Calculated properties

Q: What does evGW@r2SCAN give for Bi2ScSbS6 (P1)?
A: The calculated E_g is 2.91 eV.